Crystal & System & Functional & Remark & Relative energy at path length s = 0.08 Å (initial state taken as zero) [meV per 4-atom cell] & Relative energy at path length s = 0.17 Å (initial state taken as zero) [meV per 4-atom cell] & Relative energy at path length s = 0.26 Å (initial state taken as zero) [meV per 4-atom cell] & Relative energy at path length s = 0.36 Å (initial state taken as zero) [meV per 4-atom cell] & Relative energy at path length s = 0.46 Å (initial state taken as zero) [meV per 4-atom cell] \\
\hline
SnS-type SiTe monolayer & uniform polarization reversal at fixed lattice, s is the path length over all atoms & r²SCAN+rVV10 & not checked against measurements; the gap closes away from the polar form, so it's sensitive to the k-mesh; the gap closes, so it's sensitive to the k-mesh & 13.1 & 47.2 & 80.7 & 100.6 & 105.8 \\